Computed values

HISS predicts that Nb on Hf's site next to a vacancy of O in monoclinic HfO2 (space group P21/c) (on the O site with 3 Hf neighbours at a mean 2.08 Å, net spin 1 μB at charge +2 and 0 μB at charge +1) (remark: a lower electronic state was found; such values missed their lab check) has an E<sub>rel</sub> (q = +2, from the q = +1 geometry) of 1.16 eV, a Huang–Rhys factor S for relaxation in charge state +2 from the geometry of charge state +1 of 45, an effective vibrational quantum ħΩ at charge +2 along the generalized coordinate Q between charge states +2 and +1 of 21 meV, an E<sub>rel</sub> (q = +1, from the q = +2 geometry) of 1.25 eV, a Huang–Rhys factor S for relaxation in charge state +1 from the geometry of charge state +2 of 45 and an effective vibrational quantum ħΩ at charge +1 along the generalized coordinate Q between charge states +2 and +1 of 23 meV.